DFT results

[HSE06 ΔSCF on r²SCAN+rVV10 geometries] clean monoclinic HfO2(-111) slab, C atom (in C3H8N; bonded to 3 H and N) of the adsorbed product of the step Hf(NEtMe)4 → Hf(NEtMe)3* + NEtMe*, surface concentration Γ = 0.76 nm⁻² (remark: not checked against measurements; the product may have lower forms): core-level C 1s binding-energy shift relative to C bonded to 3 H and N in gaseous Hf(NEtMe)4, a mean over 4 such atoms = -0.72 eV